Calculated properties

Calculations on LaTeCl (No. 129) with r2SCAN (remark: doubtful: two programs disagree under PBEsol) yield a hole mass (harmonic mean over directions) of 0.785 m_e.
With PBEsol, we obtain for YLuO3 (No. 156) (under biaxial strain of -3% in the (0001) plane) a hole mass (harmonic mean over directions) of 0.873 m_e.
Calculations on Sb4S3Se3 (No. 6) with PBE+D3(BJ) yield a hole mass (harmonic mean over directions) of 0.530 m_e.
With PBEsol, we obtain for Al2BN3 (P63mc) (at 8 GPa) a hole mass (harmonic mean over directions) of 0.833 m_e.
Calculations on Ga2Al3AsSb4 (No. 44) with rSCAN yield a hole mass (harmonic mean over directions) of 0.131 m_e.
Calculations on GaAlBN3 (No. 156) with PBE yield a hole mass (harmonic mean over directions) of 0.630 m_e.
With GFN1-xTB (tight binding), we obtain for anatase TiO2 (I41/amd) (+2.4% biaxial strain in the (001) plane, other dimensions held) (remark: doubtful) a hole mass (harmonic mean over directions) of 1.234 m_e. Experiment gives unstrained TiO2 (anatase, I41/amd) a hole mass of 0.8 m_e (298 K).
Calculations on ScIn2YN4 (No. 156) with LDA yield a hole mass (harmonic mean over directions) of 1.046 m_e.